- Co1 Ni1 O3 (No. 2): r²SCAN+U cell volume per atom 9.1 A^3/atom
- Co4 La1 Sb9 Sn3 (No. 1): r²SCAN+rVV10 cell volume per atom 22.1 A^3/atom
- Ca1 Mn1 S4 Si1 (No. 40): DFT (r2SCAN) cell volume per atom 21.9 A^3/atom
- Cu1 Ta1 W3 (No. 129): revTPSS cell volume per atom 15.2 A^3/atom
- B4 O12 Si3 (No. 1): r²SCAN+rVV10 cell volume per atom 11.6 A^3/atom
- HfVO3 (Pnma): r²SCAN+U cell volume per atom 11.1 A^3/atom
- Be1 P2 (No. 14): DFT (r2SCAN) cell volume per atom 16.3 A^3/atom
- Al1 Ni1 Si1 Y1 (No. 63): DFT (r2SCAN) cell volume per atom 17.1 A^3/atom